{"compound": "a free-standing (110) film of 8 cation layers cut from monoclinic (P21/c) ZrO2", "system": "with 1 HCl taken up on each face per 39 Å² cell", "method": "r²SCAN+rVV10", "remark": "not checked against measurements", "surface stress component parallel to the 5.29 Å lattice vector (positive = tensile) [N/m]": -1.36, "tension-positive surface stress at right angles to the cell's 5.29 Å side [N/m]": 0.38, "unsigned shear surface stress along the cell's 5.29 Å side [N/m]": 0.10}